tetragonal MgSnO₂ in I4mm, tetragonal
functional: hybrid DFT (HSE06)
calculated bandgap: 2.93 eV

tetragonal NiAg₂In in I4/mmm, tetragonal
functional: HISS
remark: without LO-TO splitting
highest phonon wavenumber at q = 0 (without LO–TO splitting): 182 cm⁻¹

trigonal KLiBe₂As₂ in P3̄m1, trigonal
functional: DFT (r2SCAN)
E_f: -0.56 eV/atom

monoclinic BaAg₂GeS₂Te₂ in C2, monoclinic
functional: DFT (r2SCAN)
harmonic mean of the directional hole effective masses: 0.592 m0

TiTa3Si2 in Fmm2, +1% biaxial strain in the (001) plane
functional: DFT (r2SCAN)
remark: without LO-TO splitting
highest phonon wavenumber at q = 0 (without LO–TO splitting): 423 cm⁻¹

orthorhombic KHfF₅ in Immm, orthorhombic
functional: DFT (PBEsol)
remark: doubtful
electron effective mass: 2.40 m0

ZrIrAuIn in F-43m
functional: DFT (PBEsol)
average volume per atom: 18.0 A^3/atom

tetragonal Sr₅EuMg₂Ag₄ in I4/mmm, tetragonal
functional: DFT (PBEsol)
remark: without LO-TO splitting
highest phonon wavenumber at q = 0 (without LO–TO splitting): 168 cm⁻¹